We ran r²SCAN on Hf2Zr5C3N4 [R3m] (under 4 GPa) and found that its a is 3.252 Å, its length of lattice vector c is 55.77 Å, its volumetric mass density is 8.828 g/cm3, its ⟨d_NN⟩ is 2.280 Å, its min. Zr–1NN distance is 2.273 Å and its first-shell Zr bond distance (max.) is 2.352 Å.
We ran r²SCAN on CdGaSbS [R3m] (+3% (11-20) biaxial strain) and found that its a is 4.338 Å, its length of lattice vector c is 21.38 Å, its volumetric mass density is 4.924 g/cm3, its ⟨d_NN⟩ is 2.505 Å, its min. Sb–1NN distance is 2.634 Å and its first-shell Sb bond distance (max.) is 2.851 Å.